DFT results

cubic HfO2 [Fm-3m] | MACE-MPA-0 (machine-learned potential) | E − E(Pbca): 64.93 meV per atom
CdAs [Fm-3m] | optB86b-vdW (remark: doubtful: it includes the strain energy of another functional's geometry) | E − E(Pbca): 159.1 meV per atom
PdSe2 [Pa-3], started as pyrite | r²SCAN+rVV10 | E − E(Pbca): 0.000 meV per atom | νH: 0.411 | polycrystalline longitudinal elastic wave velocity vl: 4.086 km s⁻¹ | shear sound speed (polycrystalline): 1.592 km s⁻¹ | elastic Debye temperature θD: 198.2 K
PdS2 [P-3m1] | PBE (remark: doubtful: it includes the strain energy of another functional's geometry) | E − E(Pbca): 65.96 meV per atom